{"compound": "oxygen interstitial close to the amorphous HfO₂/amorphous In₂O₃ interface", "system": "1.0 Å into the amorphous In2O3 from interface 1, bonded to 1 Hf + 2 In at charge +2, bonded to 2 Hf + 2 In at charge -2", "method": "hybrid DFT (HSE06)", "remark": "one site in one model; the defect moves or rebonds away from this site; not converged with the cell's size; this method missed its lab check", "defect effective U parameter centered on charge state +1 [eV]": -1.06}
{"compound": "the reaction Co(iPr-amd)2* → Co(iPr-amd)* + iPr-amd* on Co/Si-terminated CoSi2(110)", "system": "iPr-amd: N,N'-diisopropylacetamidinate", "method": "harmonic transition-state theory on RPBE//rev-vdW-DF2", "remark": "the surface itself rearranges; may be bound too weakly, as this method favours another spin; DFT didn't follow the whole path; further bonds break past the saddle", "log10 of the reverse reaction rate per site in s⁻¹ at unit coverages and 300 °C": -21.6, "log10 of the reaction probability per gas-surface collision at 300 °C": -22.4}
{"compound": "single Ca atom on free-standing monolayer 1H-MoSe₂ with a V_MoSe6 vacancy complex (one Mo and its six Se neighbours missing)", "method": "rev-vdW-DF2 on r²SCAN+rVV10 geometries", "remark": "the same calculation in r2SCAN+rVV10 missed its lab check; the empty opening is metastable", "binding strength at the deepest site, measured from the isolated atom (positive if bound) [eV]": 5.02, "ETS − E_free atom for penetration through the sheet [eV]": -4.81, "lowest-energy-site energy with respect to an adatom on the pristine monolayer [eV]": -4.00, "transition-state energy for passing through the sheet, relative to an adatom on the pristine sheet [eV]": -3.79}
{"compound": "thermal ALD of TiSi2 on Si-terminated C49-TiSi2(021) (axes a < c < b) from Ti(N(CH3)2)3Cp, then SiH2Cl2", "system": "doses: 10 Pa for 2 s then 100 Pa for 10 s, with 5 s purges", "method": "a mean-field microkinetic model on RPBE//rev-vdW-DF2 (worse than guessing on published processes)", "remark": "this model missed its lab check; the model has no sink for the precursor's carbon, so any that stays limits growth; some by-products' volatility is assumed; no growth of TiSi2; that may be false, as this functional puts deposition too far uphill", "net Si atom uptake per ALD cycle at 400 °C [atoms/nm²]": 0.00, "net Ti atom uptake per ALD cycle at 400 °C [atoms/nm²]": 0.00}